## B6P [R-3m]
the study of doping limits (r2SCAN, against HSE06's band edges) results
n-type doping limit below the conduction band minimum: 0.048 eV
p-type pinning level E_pin − E_VBM: -0.86 eV

## orthorhombic Zr2Ni2Si3 [Cmcm], V_Ni× defect, Ni-rich conditions
r2SCAN results
defect formation energy: 1.70 eV

## triclinic GaSe2 [P-1]
r2SCAN+rVV10 results
bulk modulus: 23 GPa

## tetragonal LaFe2Ge2 [I4/mmm], (105) surface
r2SCAN results
specific surface energy: 1.25 J/m^2

## cubic Ti3AlC4 [Pm-3m], O_i defect
r2SCAN results
change in the cell's net magnetic moment due to a single oxygen interstitial: 0.00 Bohr magnetons

## tetragonal FeNi15Sb4 [P4/mmm]
r2SCAN results
remark: the magnetic order is undecided
maximum atomic magnetic moment μ_max: 3.24 Bohr magnetons
magnetic polarization J: 0.30 T
absolute value of the spin polarization at E_F: 7 %
lowest energy among non-FM spin configurations, referenced to FM: 0.0 meV per magnetic atom

## EuBe2N2 [I4/mcm]
r2SCAN+rVV10 results
Wulff shape elongation: 1
ECS flatness: 1.58
percentage area of the main crystallographic form in the equilibrium habit: 29 %
area-averaged γ of the equilibrium crystal shape (ECS): 1.489 J/m^2
nanoparticle formation energy (size 5 nm): -1.160 eV/atom
sphericity of the Wulff shape: 0.93

## YZr4N4 [C2/m], neutral N vacancy
r2SCAN results
ΔM_tot per vacancy: 0.00 Bohr magnetons

## orthorhombic MgZn3O4 [Pmc21], (010) surface
r2SCAN results
ionization potential: 5.94 eV

## rhombohedral Mg3Pd4Sb [R-3m], (01-18) surface
r2SCAN+rVV10 results
WF: 4.32 eV

## rhombohedral Ag8Ga7RhO16 [R-3m]
HSE06 results
calculated band gap E_g: 1.82 eV

## chalcopyrite magnesium germanium diarsenide
the Wannier-Mott model (on r2SCAN's masses and permittivity) results
remark: by the Wannier-Mott model
calculated exciton binding energy E_b accounted for in the optical band gap: 0.01 eV

## sphalerite (zinc monosulfide), (100) surface, slab: large
the study of adsorption in HSE06 (starting from r2SCAN's structures) results
HSE06 ΔE_ads(H): 1.78 eV

## ZnHfO3 [R-3c]
HSE06 results
calculated band gap E_g: 5.21 eV

## tetragonal BaSe3 (barium triselenide) [P-421m]
r2SCAN results
shear modulus G: 20 GPa
Young's modulus: 51 GPa

## orthorhombic Zr3S [Cmcm]
r2SCAN+rVV10 results
ΔH_f: -0.94 eV/atom

## monoclinic samarium orthoniobate
r2SCAN+rVV10 results
volume per atom: 12.8 Å3/atom

## hexagonal Mn2Al5 [P63/mmc]
r2SCAN results
ΔH_f: -0.23 eV/atom

## Cs2HgCl2F2 [I4/mmm]
HSE06 results
calculated E_g^dir: 4.78 eV

## tetragonal TaTe4 (tantalum tetratelluride) [P4/mcc]
PBEsol results
crystallographic density D_x: 8.02 g/cc
E_hull (compound itself excluded from the hull): 12 meV atom⁻¹
electronic density of states at the Fermi level N(E_F): 0.32 per eV per atom

## monoclinic Ca3MoO6 [P21/c]
r2SCAN results
high-frequency dielectric constant: 4.40
min. optical phonon freq. (Γ point): 85 cm⁻¹
highest Γ-point phonon frequency including LO–TO splitting: 780 cm⁻¹

## stannite-type CZGeS
r2SCAN results
volume per atom: 18.5 Å3/atom

## Ag2InAlTe2Se2 [C2], (110) surface
r2SCAN+rVV10 results
specific surface energy: 0.41 J/m^2

## hexagonal Ru7B3 [P63mc], (10-10) surface
r2SCAN results
H2O adsorption energy (r2SCAN): -0.77 eV
NH3 adsorption energy (r2SCAN): -1.26 eV
r2SCAN adsorption energy difference (H2O minus NH3): 0.488 eV